m-zirconium(IV) oxide, Al–vacancy complex (AlZr–VO), charge +2, spin 1/2, on the O site with 3 Zr at a mean 2.09 Å, about C1 symmetry, nucleus: Zr with 7 O at 2.04 to 2.28 Å, 4.73 Å from the atom with the most spin; PBEsol on HSE06 geometries (remark: the isotropic part lacks core polarization); axial ⁹¹Zr hyperfine coupling b (A∥ = a + 2b) -1.82 MHz